First-principles data

At the r2SCAN level, Y2W2O9 in Pbcn shows an energy of formation of -2.96 eV per atom.
At the r2SCAN+rVV10 level, C₃₄H₂₄F₆MnN₄O₈ in P-1 shows an energy of formation of -0.40 eV per atom.
At the r2SCAN level, FeRh6Zn in P4/mmm shows an energy of formation of -0.12 eV per atom.
According to r2SCAN+rVV10, Rb₄CrSe₄ in P4₂/nmc has an energy of formation of -1.16 eV per atom.
At the r2SCAN level, Y₆GeP₂Se₃ in C2/m shows an energy of formation of -1.91 eV per atom.
At the r2SCAN+rVV10 level, Ca4Sb2S in I4/mmm shows an energy of formation of -1.48 eV per atom.
According to r2SCAN, K₂SbClF₆ in P1 has an energy of formation of -2.62 eV per atom.
At the r2SCAN level, K₃CrRh₂Se₆ in C2/m shows an energy of formation of -0.94 eV per atom.